Task: estimate the ωB97M-V//ωB97X-D3(BJ) result for the fragmentation pathway [BClI]⁺ → BCl + [I]⁺ (gas phase) (remark: not checked against measurements).
Answer: ΔE$_{diss}$(0 K) 5.08 eV

Task: estimate the ωB97M-V//ωB97X-D3(BJ) result for the gas-phase dissociation S(OMe)2⁺ → S(OMe)⁺ + OCH3 (remark: not checked against measurements).
Answer: ΔE$_{diss}$(0 K) 3.47 eV

Q: What does ωB97M-V//ωB97X-D3(BJ) give for the gas-phase dissociation AlH2(AsH3)⁻ → AlH2⁻ + AsH3 (remark: not checked against measurements)?
A: The ΔE$_{diss}$(0 K) is 0.27 eV.

Task: estimate the ωB97M-V//ωB97X-D3(BJ) result for the separation of the isolated, weakly bound cluster anion C$_2$H$_5$Cl⁻ into C$_2$H$_5$ and Cl⁻ (parent molecule: chloroethane) (remark: not checked against measurements).
Answer: ΔE$_{diss}$(0 K) 0.19 eV

Q: What does ωB97M-V//ωB97X-D3(BJ) give for the gas-phase dissociation InH2Ph⁺ → InHPh⁺ + H (remark: not checked against measurements)?
A: The ΔE$_{diss}$(0 K) is 0.66 eV.

Task: estimate the ωB97M-V//ωB97X-D3(BJ) result for the gas-phase reaction CoCl$_2$(AsH$_3$)⁻ → CoCl$_2$⁻ + AsH$_3$ (remark: not checked against measurements).
Answer: ΔE$_{diss}$(0 K) 0.06 eV

Task: estimate the ωB97M-V//ωB97X-D3(BJ) result for the gas-phase dissociation RuClBr⁺ → RuCl + Br⁺ (remark: not checked against measurements; includes a large, rough spin-orbit shift).
Answer: ΔE$_{diss}$(0 K) 5.29 eV

Q: What does ωB97M-V//ωB97X-D3(BJ) give for the gas-phase dissociation SiH2(NEt2)2⁺ → SiH2(NEt2)⁺ + NEt2 (remark: not checked against measurements)?
A: The ΔE$_{diss}$(0 K) is 2.53 eV.

Task: estimate the ωB97M-V//ωB97X-D3(BJ) result for the gas-phase dissociation MoMe(CO)2⁻ → Mo(CO)2⁻ + CH3 (remark: not checked against measurements; unsure, as CCSD(T) disagrees; a ground state's spin is unsure).
Answer: ΔE$_{diss}$(0 K) 3.02 eV

Task: estimate the ωB97M-V//ωB97X-D3(BJ) result for the gas-phase fragmentation of the SF anion to F⁻ and neutral S (remark: not checked against measurements).
Answer: ΔE$_{diss}$(0 K) 2.65 eV

Task: estimate the ωB97M-V//ωB97X-D3(BJ) result for the gas-phase dissociation Ir(thd)(CO)⁺ → Ir(thd)⁺ + CO (thd: 2,2,6,6-tetramethyl-3,5-heptanedionato) (remark: not checked against measurements; far from the other functionals).
Answer: ΔE$_{diss}$(0 K) 2.30 eV

Q: What does ωB97M-V//ωB97X-D3(BJ) give for the gas-phase dissociation GaH(PH3)⁻ → GaH⁻ + PH3 (remark: not checked against measurements)?
A: The ΔE$_{diss}$(0 K) is 0.21 eV.

Task: estimate the ωB97M-V//ωB97X-D3(BJ) result for the gas-phase dissociation MnF2⁺ → MnF⁺ + F (remark: not checked against measurements).
Answer: ΔE$_{diss}$(0 K) 2.38 eV

Task: estimate the ωB97M-V//ωB97X-D3(BJ) result for the gas-phase dissociation TiH(NHMe)3⁺ (rearranged) → TiH(NHMe)2 + NHMe⁺ (rearranged) (remark: not checked against measurements).
Answer: ΔE$_{diss}$(0 K) 3.25 eV

Q: What does ωB97M-V//ωB97X-D3(BJ) give for the gas-phase dissociation As(NMe2)⁺ → As + NMe2⁺ (remark: not checked against measurements; a ground state's spin is unsure; the ion is taken intact, though it has a lower isomer)?
A: The ΔE$_{diss}$(0 K) is 4.19 eV.

Task: estimate the ωB97M-V//ωB97X-D3(BJ) result for the gas-phase dissociation Ir(MeCp)2⁻ → Ir(MeCp)⁻ + MeCp (remark: not checked against measurements).
Answer: ΔE$_{diss}$(0 K) 3.90 eV